First-principles data

| compound | space group | functional | volume [Å³ per atom] |
|---|---|---|---|
| rhombohedral LaPdCu₂ | R3m | HSE06 | 19.8 |